{"formula": "triclinic Au2GeBi2(010)", "sg": "P-1, #2", "case": "t_film = 18.0 Å", "xc": "PBEsol", "work function Φ [eV]": 4.12}
{"formula": "hexagonal Au3Cu", "sg": "P6_3/mmc, #194", "xc": "r2SCAN", "theoretical band gap [eV]": 0.00, "observed": "Au3Cu (ordered L1_2, Pm-3m): band gap = 0 eV (metallic, no gap)"}
{"formula": "tetragonal GaSnBi", "sg": "I4mm, #107", "xc": "HISS+SOC", "D(E) averaged from about 0.2 eV below to about 0.2 eV above E_F [states/eV per atom]": 0.487, "Fermi-surface average of v_F [10⁵ m/s]": 10.28}
{"formula": "tetragonal Mo3Cr4(110)", "sg": "I4/mmm, #139", "case": "t_film = 10.5 Å", "xc": "HISS", "theoretical band gap [eV]": 0.00}
{"formula": "MnRh2Ga4", "sg": "P4/mmm", "case": "neutral Rh-on-Ga antisite, 28-atom cell, from the pure elements", "xc": "r2SCAN", "formation energy [eV]": 0.89}
{"formula": "CdSn5Te6", "sg": "C2/m", "case": "Bi substituting for Sn (site 1 of 3), 1 in 15", "xc": "AM05", "remark": "doubtful: it includes the strain energy of another functional's geometry", "ΔE_sub [eV]": 0.33}
{"formula": "monoclinic Hf5TiC2N4", "sg": "C2/m, #12", "xc": "PBEsol", "E_form [eV/atom]": -1.69}
{"formula": "hexagonal Y6Ga2Al(10-10)", "sg": "P-62m, #189", "case": "t_film = 13.5 Å", "xc": "LDA", "D(E) averaged from about 0.2 eV below to about 0.2 eV above E_F [states/eV per atom]": 1.405}
{"formula": "monoclinic Nb2VCN2", "sg": "Pm, #6", "case": "P substituting for C (P_C) (site 1 of 2), 1 out of 4", "xc": "r2SCAN", "D(E) averaged from about 0.4 eV below to about 0.4 eV above E_F [states/eV per atom]": 0.448}
{"formula": "monoclinic CoPdAu2Sn4", "sg": "C2/m, #12", "xc": "PBEsol", "θ_D from the mean sound velocity [K]": 225.4}
{"formula": "monoclinic Co5Ni4Cu2Ag", "sg": "Cm, #8", "xc": "r2SCAN", "cell volume per atom [Å³/atom]": 11.4}
{"formula": "triclinic Cd3Hg2STe4", "sg": "P1, #1", "xc": "SevenNet-l3i5+D3(BJ) (machine-learned potential)", "cell volume per atom [Å³/atom]": 32.7}